Simulation summary

r2SCAN+rVV10 gives NpBi (Fm3̄m) a colour CIELAB (L*) of 68, a colour CIELAB (a*) of 1, a colour CIELAB (b*) of -1 and a colour CIELAB (C*) of 1.
DFT (r2SCAN) predicts that Rh₂TiIn (I4/mmm) has a colour CIELAB (L*) of 77, a colour CIELAB (a*) of 3, a colour CIELAB (b*) of -4 and a colour CIELAB (C*) of 5.